Computed values

Q: What does r²SCAN give for TiNb2TaC4 [P2/m] (uniaxially strained by +4.5% along [100], zero transverse strain)?
A: The density of states within about 0.2 eV of the Fermi level is 0.346 states/eV per atom, the energy relative to the unstrained cell is 36.62 meV/atom and the uniaxial stress, positive in tension is 22.92 GPa.

Task: estimate the GGA-PBEsol result for β-lithium metagallate (uniaxial [010] strain of -0.5%).
Answer: longest distance from O to its first shell of neighbours 1.982 Å and mean transverse strain 0.148 %